Calculated properties

At the PBEsol+D3(BJ) level, a neutral As vacancy (site 2 of 3) in In4Al2As3Sb3 (P1) (24-atom cell, from the pure elements) (remark: doubtful: it includes the strain energy of another functional's geometry) shows a formation energy of 2.82 eV.

According to GGA-PBEsol, a neutral Pd vacancy in β-MgPd3 (Pm-3m) (32-atom cell, Pd-rich) has a formation energy of 1.52 eV.

At the AM05 level, the neutral Lu vacancy in LuYAl2O6 (lutetium yttrium aluminum oxide) (Imm2) (40 atoms per supercell, pure elements as reference) (remark: doubtful: it includes the strain energy of another functional's geometry) shows a formation energy of 12.73 eV.

At the GGA-PBE level, the neutral Rh vacancy in IrRhAl4 intermetallic (I4/mmm) (24 atoms per supercell, pure elements as reference) shows a formation energy of 2.72 eV.

According to MACE-MPA-0 (machine-learned potential), the neutral In vacancy (site 4 of 5) in In5PAs3Sb (Cm) (30 atoms per supercell, pure elements as reference) has a formation energy of 1.56 eV.

According to r2SCAN meta-GGA, the neutral Ru vacancy in B2 ruthenium aluminide (aluminum-rich, 32 atoms/cell) has a formation energy of 0.24 eV.

According to GGA-PBE, the neutral Te vacancy in chalcopyrite silver indium telluride (32 atoms per supercell, pure elements as reference) has a formation energy of 1.66 eV.

According to GGA-PBEsol, neutral antisite Pb on the Ca sublattice in CaPbTi2O6 (calcium lead titanium oxide) (P4mm) (40 atoms per supercell, pure elements as reference) has a formation energy of 4.04 eV.

According to GGA-PBEsol, neutral antisite Se on the S sublattice in Zn4TeSe2S (P-42m) (32 atoms per supercell, pure elements as reference) has a formation energy of 0.19 eV.

At the MACE-MPA-0 (machine-learned potential) level, neutral antisite Mn on the Te sublattice in Zr6MnTe2 (zirconium manganese telluride) (P31m) (27 atoms per supercell, pure elements as reference) shows a formation energy of 2.41 eV.

According to PET-MAD-S 1.6 (machine-learned potential), a neutral Pt-on-Cu antisite (next to 8 Cu and 4 Pt) in PtCu4 (Immm) (35-atom cell, Cu-rich) has a formation energy of 0.30 eV.

According to GGA-PBEsol, the neutral In vacancy in ScIn2Al3N6 (scandium indium aluminum nitride) (P31m) (36 atoms per supercell, pure elements as reference) has a formation energy of 6.22 eV.

According to GGA-PBEsol, a neutral H vacancy (site 2 of 2) in LaYH6O6 (P-6) (28-atom cell, from the pure elements) has a formation energy of 2.92 eV.

At the GGA-PBE level, a neutral Li interstitial in WTaS2Se2 (P-6m2) (24-atom cell, from the pure elements) (remark: doubtful: it includes the strain energy of another functional's geometry) shows a formation energy of -1.14 eV.

According to PW91, a neutral Li interstitial in K4ZnAs2 (potassium zinc arsenide) (R-3m) (28 atoms per supercell, pure elements as reference) (remark: doubtful: it includes the strain energy of another functional's geometry) has a formation energy of 0.66 eV.

At the PET-OMat-S (machine-learned potential) level, the neutral Zn vacancy (next to 1 S and 3 Se) in Zn2SSe (R3m) (28 atoms per supercell, pure elements as reference) shows a formation energy of 3.27 eV.